DFT results

Task: estimate the TPSS result for Zr2Ni8AgGa (R3m) (-3% biaxial strain in the (0001) plane).
Answer: DOS within ~0.4 eV of E_F 0.737 states/eV per atom

Q: What does DFT (LDA) give for Ni5Cu3In4 (P3m1) (-1% uniaxial strain along [0001])?
A: The DOS within ~0.4 eV of E_F is 0.541 states/eV per atom.

Q: What does DFT-PBE give for Ga4C (R-3m) (-0.5% biaxial strain in the (0001) plane)?
A: The DOS within ~0.4 eV of E_F is 0.287 states/eV per atom, the E_strain is 0.368 meV/atom and the direction-averaged in-plane stress σ_ip (positive for tension) is -0.478 GPa.

Q: What does PBE+D3(BJ) give for PtSSe (C2)?
A: The DOS within ~0.4 eV of E_F is 0.187 states/eV per atom and the relative energy vs. P3m1 ordering is 0.476 meV/atom.

Q: What does DFT (LDA) give for ordered Ga₀.₅Al₀.₅BN₂ (P3m1)?
A: The DOS within ~0.4 eV of E_F is 0.271 states/eV per atom.

Q: What does DFT-PBEsol give for Co3NiSi8 (Pm-3m)?
A: The DOS within ~0.4 eV of E_F is 0.293 states/eV per atom.

Q: What does r²SCAN+rVV10 give for NbO₂ (C2/m) ((100) plane strained biaxially by +1.2%)?
A: The DOS within ~0.4 eV of E_F is 0.265 states/eV per atom.

Task: estimate the RPBE result for MoWC (Pnc2).
Answer: DOS within ~0.4 eV of E_F 0.534 states/eV per atom